DFT results

With PBE0-D3(BJ)//ωB97X-D3(BJ), we obtain for the gas-phase dissociative ionization e⁻ + La(SMe)3 → La(SMe)2 + SMe⁺ + 2 e⁻ (remark: not checked against measurements) a 0 K thermochemical limit for the reaction of 12.91 eV.
With RPBE//rev-vdW-DF2, we obtain for the elementary step CH2OH* → CHOH* + H* on Si-terminated MoSi2(10-11) (hexagonal phase) (remark: the surface itself rearranges) an energy barrier for the surface reaction from the adsorbed initial state of 0.92 eV.
With r2SCAN on r2SCAN+rVV10 geometries, we obtain for a surface Mg atom (bonded to 5 O, and to O of the adsorbate; 0.1 Å above the adsorbate-free surface's top heavy atom; one of 2 alike) beside intact adsorbed MoO2Cl2 on bare, unpassivated (100) MgO (adsorbate coverage of 0.71 per nm²) (remark: a bond of the surface opens) an initial-state Bader charge of Mg (no core hole) of 1.68 e and an atoms-in-molecules (AIM) charge on Mg with the core vacancy present and its charge counted of 2.29 e.
Calculations on gaseous Co(allyl)(CO)3⁻ (doublet, rearranged, anion of: (allyl)tricarbonylcobalt) with ωB97X-D3(BJ) yield a Hirshfeld charge on Co of -0.08 e and a Hirshfeld spin population on the Co atom of 0.87.
Calculations on the solution-phase equilibrium NO3⁻ + [Hg(H2O)6]²⁺ ⇌ [Hg(NO3)(H2O)5]⁺ + H2O (solvent: water) (ligand, in any protonation state: nitrate) with ωB97M-V/SMD//B3LYP-D4 with 12 explicit outer waters (remark: this method missed its lab check; the method's mean absolute error on like measurements is 1.8 log units) yield a log10 K_assoc at T = 25 °C of 2.0 and a standard Gibbs free energy of reaction at 25 °C of -11.2 kJ/mol.
Calculations on an O atom (bonded to 2 In, 1 Ga and 1 Zn at 1.81 to 2.41 Å) in reduced-density amorphous InGaZnO4 (ρ = 4.75 g cm⁻³) (melt-quench model no. 8, without defects) with HSE06 on r2SCAN geometries (remark: such values missed their lab check; a learned potential made the glass) yield a C_Q (e²qQ/h) of ¹⁷O of -3.58 MHz.
Calculations on an O atom (bonded to 2 In and 1 Ga; 3.12 Å from the defect) at interstitial H (charge +1; as a hydroxyl; nearest metals Zn at 2.4 Å, Zn at 2.4 Å, In at 2.7 Å, In at 3.4 Å and Ga at 3.5 Å) in amorphous InGaZnO_x (In/Ga/Zn molar ratio 2/2/1) with r2SCAN (remark: not checked against measurements; a learned potential made the glass; without the cell's charged background, about 0.2 eV higher per unit of positive charge; with the core hole its sign may differ) yield an initial-state O 1s binding energy relative to the average for oxygen in the defect-free film of 0.28 eV and an O 1s BE shift (initial state only, same atom, defective minus pristine) of -0.01 eV.
With CCSD(T)//ωB97X-D3(BJ), we obtain for the gas-phase dissociative ionization e⁻ + AlMe(NH3) → AlMe + NH3⁺ + 2 e⁻ (remark: not checked against measurements) a 0 K thermochemical limit for the reaction of 10.55 eV.
With DD-RSH-CAM, we obtain for scandium-site arsenic in monoclinic Al7ScN8 [Cm] (ordered alloy) a closest arsenic–nitrogen distance, charge state +2 of 1.80 Å, a displacement of As from the lattice site in charge state +2 of 0.05 Å, a closest arsenic–nitrogen distance, charge state 0 of 1.88 Å, a displacement of As from the lattice site in charge state 0 of 0.01 Å, a closest arsenic–nitrogen distance, charge state -2 of 1.95 Å and a displacement of As from the lattice site in charge state -2 of 0.55 Å.
Calculations on the gas-phase ion-pair formation e⁻ + nPrCHO → CH2CHO⁻ + C2H5⁺ + e⁻ (parent molecule: butanal) with ωB97M-V//ωB97X-D3(BJ) (remark: not checked against measurements) yield a 0 K thermochemical limit for the reaction of 9.67 eV.
Calculations on PF3* dissociation to PF2* + F* on the CoAl(110) surface exposing both Al and Co with rev-vdW-DF2 (remark: this method missed its lab check) yield an energy barrier for the surface reaction from the adsorbed initial state of 0.81 eV and an energy of the activated complex relative to the reactant in the gas phase of -1.13 eV.
With RPBE//rev-vdW-DF2, we obtain for the reaction OC(O)CFO* → CFC(O)O* + O* on Cu(111) an energy barrier for the surface reaction from the adsorbed initial state of 2.97 eV.
Calculations on an O vacancy near the Al2O3/4H-SiC(0001) interface (4.3 Å into the amorphous Al2O3 from interface 2, the C face, (000-1), of 4H-SiC against Al2O3, at a site bonded to 3 Al, Fermi level at the VBM of 4H-SiC, against O2 molecules) with HISS (remark: one site in one model; not converged with the cell's size; a lower structure may be missing; not checked against measurements) yield a defect formation energy in charge state +2 of 2.14 eV.
Calculations on an N dangling bond (backed by two Si and one Ga) near the interface of Si3N4 on the polar faces of Al0.25Ga0.75N (1.5 Å into the amorphous Si3N4 from interface 1, the metal face, (0001), of Al0.25Ga0.75N against Si3N4, total charge 0, reaction: N• + H2 → N-H + H) with r2SCAN (remark: one path at one site in one model; the released atom ends up bonded, not free; more than one step, with one saddle converged; not checked against measurements) yield a backward barrier of 2.32 eV.
Calculations on the reaction [C2H3O2]* + HfCpCl3 → Cl* + [C2H3O2]Hf(C5H5)Cl2 (HfCpCl3 = trichloro(cyclopentadienyl)hafnium) at a full inhibitor layer of acetic acid (bound by AcOH + OH* → C2H3O2* + H2O; 3.4 per nm²), less one molecule per cell, on amorphous SiO2 surface bearing 4.1 OH groups per nm² (1.45 nm² slab cell, gas phase at 10 Pa) with transition-state theory on HSE06-D3(BJ)//r2SCAN+rVV10 (remark: not checked against measurements; an unconfirmed saddle; one patch of a glass that a learned potential made; the slab has a lower form; with estimated vibrations) yield a log10 of the rate constant from the adsorbed state in s⁻¹ at 250 °C of 1.6.
With r2SCAN+rVV10, we obtain for a free-standing (100) slab of polar orthorhombic (Pca21) ZrO2 with 6 cation layers (polar axis along c, 3 H2O adsorbed on each surface per 26 Å² cell) (remark: not checked against measurements) a longitudinal surface stress along the 5.06 Å edge of the surface cell (negative if compressive) of 0.01 N/m, a surface stress component perpendicular to the 5.06 Å axis (positive in tension) of -1.68 N/m and a magnitude of the shear component of the surface stress along the 5.06 Å axis of 0.42 N/m.
Calculations on Cr on Mo's site in Mo [Im-3m] with r2SCAN (remark: the same calculation in PBEsol missed its lab check) yield a relaxation volume ΔV_rel of -3.5 Å3, a strain derivative of the formation energy under tensile biaxial strain in the (110) plane of 66 meV/% and a ∂E_form/∂ε for [100] uniaxial loading with free lateral relaxation, tensile strain positive of 30 meV/%.
With r2SCAN+rVV10, we obtain for the tetragonal P42/nmc phase of Hf0.5Zr0.5O2 with La (3.12% of cation sites) and Ga (3.12% of cation sites), charge-balanced by vacancies on 1.56% of the O sublattice (σ = 0, single SQS configuration, Hf15Zr15LaGaO63) an effective number of nearest neighbors of La of 7.7, an average length of bonds to La of 2.443 Å, an effective number of nearest neighbors of Hf of 6.6, an average length of bonds to Hf of 2.138 Å, an effective number of nearest neighbors of Zr of 6.5 and an average length of bonds to Zr of 2.145 Å.
With CCSD(T)-corrected RPA+rSE//r2SCAN+rVV10, we obtain for PH3 adsorbed on Si(100)-(2×1), with one Cl on each dimer atom (coverage 0.85 per nm², intact) (remark: not checked against measurements) an adsorption energy E_ads (negative = exothermic) of -0.16 eV.
With PBEsol (partly with r2SCAN force constants) + T-matrix, we obtain for arsenic-site tin in gallium monoarsenide (q = -1) (remark: not checked against measurements; the defect's scattering is probably a little low; a weak resonance can come from the cell's size) a resonance frequency for phonon scattering of 1.7 THz.
Calculations on gaseous PtH2 (name: platinum dihydride) with ωB97M-V//ωB97X-D3(BJ) yield a Pt 5d character of the orbital vacated on vertical ionization of 68 %, a Pt 6s character of the orbital vacated on vertical ionization of 25 %, a H 1s character of the orbital vacated on vertical ionization of 6 % and an RMS radius of the vertically ionized orbital of 1.3 Å.
With PBEsol, we obtain for P42/nmc-phase ZrO2 whose cation sites are 3.12% Zn and whose O sites are 1.56% vacant, the vacancies compensating the dopant (polar-phase (111) in-plane lattice, ε∥ = 0%, this phase in its lowest-energy epitaxial orientation, single quasirandom Zr31ZnO63 supercell) (remark: the same calculation in r2SCAN+rVV10 missed its lab check) a mean strain-clamped static permittivity, electronic plus ionic of 50.0, an out-of-plane static dielectric constant (constant strain, fourfold axis ~55° from the surface normal) of 48.6, a lowest principal static dielectric constant at constant strain of 20.3, an intermediate principal static dielectric constant (strain-clamped) of 64.7 and an ε_max^S (static, largest principal value) of 65.1.
With r2SCAN+rVV10, we obtain for a shorted capacitor of tetragonal (P4mm) KNbO3 (001) between Ir(001) electrodes (17 cation planes thick, ending in NbO2, fcc Ir strained to fit the film, abrupt single-domain model, planes counted from the interface that the polarization points away from) (remark: not checked against measurements) a mean Bader charge per cation in cation plane 7 of 2.86 e, a mean Bader charge per cation in cation plane 8 of 0.83 e, a mean Bader charge per cation in cation plane 9 of 2.86 e, a mean Bader charge per cation in cation plane 10 of 0.83 e, a mean Bader charge per cation in cation plane 11 of 2.86 e and a mean Bader charge per cation in cation plane 12 of 0.83 e.
Calculations on diffusion of the Al self-interstitial along the metastable form of the Σ5 (310)[001] symmetric tilt grain boundary in θ-CuAl2 with PBEsol (remark: not checked against measurements; metastable, as the host can rebuild around the defect; the defect's lowest form includes an antisite, and might come apart) yield a migration barrier along [001] of 0.66 eV.
With transition-state theory on ωB97M-V//PBE0-D3(BJ), we obtain for the gas-phase reaction Si(nPr)(OMe)3 + HF → Si(nPr)F(OMe)2 + MeOH (remark: not checked against measurements; the barrier from the reactants' complex may be much higher) a log10 of the pseudo-first-order rate constant in s⁻¹ at 100 Pa of co-reactant and 200 °C of -3.6, a log10 of the pseudo-first-order rate constant in s⁻¹ at 100 Pa of co-reactant and 300 °C of -2.6 and a log10 of the pseudo-first-order rate constant in s⁻¹ at 100 Pa of co-reactant and 400 °C of -1.9.
Calculations on sulfur-site fluorine in molybdenite (moly disulfide) [P63/mmc] (2H polytype, at the measured lattice, charge -1, atom: S with 3 Mo at 2.39 to 2.43 Å, 3.5 Å from the defect) with HSE06 ΔSCF on r2SCAN geometries (remark: such values missed their lab check, which had only other elements) yield a S 2p binding energy shift with respect to the pristine bulk of -0.59 eV.
With DD-RSH-CAM, we obtain for selenium-site antimony in zinc monoselenide (remark: a charge may not be stable; this method missed its lab check) a maximum stable charge state of 3 e and a lowest charge state that is stable of -1 e.
Calculations on an O atom (bonded to 3 In; to 4 In without the defect; 1.91 Å from the defect) at interstitial H (charge -1; as a hydroxyl; nearest metals In at 2.5 Å, Zn at 2.7 Å, In at 2.7 Å, In at 2.8 Å and Zn at 3.1 Å) in amorphous InGaZnO_x (In/Ga/Zn molar ratio 3/1/1) with LAK on r2SCAN geometries (remark: such values missed their lab check; a learned potential made the glass; it may ionize in a larger cell; metals trap two of the electrons, and in HSE06 such forms are almost never as stable as charge +1) yield a C_Q (e²qQ/h) of ¹⁷O of 3.58 MHz.
With RPBE, we obtain for ruthenium-site cobalt in cubic ruthenium monosilicide [Pm-3m] (remark: it's magnetic in only some functionals) an on-site magnetic moment of the Co point defect, component along the net moment of the supercell of 0.00 Bohr magnetons.
Calculations on an oxygen vacancy in orthorhombic hafnium(IV) oxide [Pca21] (at the O site with 4 Hf neighbors (average distance 2.18 Å), spin moment 0 μB in the +2 charge state and 1 μB in the +1 charge state, with the +1 charge state in a metastable structure) with DD-r2SCAN (remark: such values missed their lab check) yield a Franck–Condon shift dFC in charge state +2, from the geometry of charge state +1 of 1.44 eV, a Huang–Rhys factor in charge state +2, starting from the geometry of charge state +1 of 65, an effective mode energy in charge state +2, one-dimensional +2/+1 configuration coordinate of 19 meV, a Franck–Condon shift dFC in charge state +1, from the geometry of charge state +2 of 1.53 eV, a Huang–Rhys factor in charge state +1, starting from the geometry of charge state +2 of 62 and an effective mode energy in charge state +1, one-dimensional +2/+1 configuration coordinate of 21 meV.
Calculations on indium-site nickel in bixbyite diindium trioxide [Ia-3] (In site with S6 symmetry, charge state +1, free-carrier scattering neglected) with HSE06 (partly with r2SCAN force constants) + T-matrix and Boltzmann transport (remark: the same calculation in r2SCAN missed its lab check on dopants that give free carriers; the defect's scattering is probably a little low; the change in the bonds probably reaches beyond the atoms calculated) yield a phononic thermal conductivity at 300 K with 1 × 10¹⁷ defects per cubic centimeter of 12.8 W/mK, a lattice thermal conductivity (LTC) with 1 × 10^18 defects/cm^3 at T = 300 K of 12.7 W/mK, a phonon contribution to the thermal conductivity at 300 K with 1 × 10¹⁹ defects per cm³ of 12.7 W/mK, a lattice thermal conductivity (LTC) with 1 × 10^20 defects/cm^3 at T = 300 K of 11.9 W/mK and a κph (T = 300 K, n_def = 1 × 10²¹ cm⁻³) of 8.76 W/mK.
With r2SCAN, we obtain for an O atom (bonded to 3 In at 2.03 to 2.11 Å) in amorphous In-Zn oxide (In:Zn = 1:1) (defect-free, quenched sample 4) (remark: such values missed their lab check; a learned potential made the glass) a C_Q (e²qQ/h) of ¹⁷O of 5.04 MHz and an electric-field-gradient (EFG) asymmetry η of 0.20.